Calculated properties

Compound & Space group & System & Functional & Result \\
\hline
monoclinic CrN$_{9}$Ta$_{17}$ & Cm & bands: pbesol & PBEsol+Gutzwiller & ratio of the Gutzwiller effective mass to the band mass 1.04; Sommerfeld constant per mole of formula units from the Gutzwiller method 31.1 mJ/(mol K²); Gutzwiller rms local moment √⟨m_z²⟩ at the most magnetic site 1.88 μ_B \\
monoclinic Co$_{2}$CrSi$_{2}$V & P2$_{1}$/m & - & r2SCAN+Gutzwiller & ratio of the Gutzwiller effective mass to the band mass 1.16 \\
cubic OVZr$_{3}$ & Pm$\bar{3}$m & - & r2SCAN+Gutzwiller & ratio of the Gutzwiller effective mass to the band mass 1.09; Sommerfeld constant per mole of formula units from the Gutzwiller method 8.5 mJ/(mol K²); Gutzwiller rms local moment √⟨m_z²⟩ at the most magnetic site 1.78 μ_B \\
tetragonal Fe$_{4}$Ge$_{3}$Hf$_{2}$Nb$_{2}$Si$_{4}$ & I4/mmm & - & PBEsol+Gutzwiller & ratio of the Gutzwiller effective mass to the band mass 1.13; Sommerfeld constant per mole of formula units from the Gutzwiller method 32.9 mJ/(mol K²); Gutzwiller rms local moment √⟨m_z²⟩ at the most magnetic site 1.69 μ_B \\
orthorhombic CoRhSi & Cmcm & bands: pbesol & PBEsol+Gutzwiller & ratio of the Gutzwiller effective mass to the band mass 1.23; Sommerfeld constant per mole of formula units from the Gutzwiller method 8.0 mJ/(mol K²); Gutzwiller rms local moment √⟨m_z²⟩ at the most magnetic site 1.44 μ_B \\
tetragonal Co$_{2}$Pd$_{3}$Zn$_{4}$ & I4/mmm & u: 7.3 & r2SCAN+Gutzwiller with U = 7.3 eV & ratio of the Gutzwiller effective mass to the band mass 1.20; Gutzwiller rms local moment √⟨m_z²⟩ at the most magnetic site 1.27 μ_B \\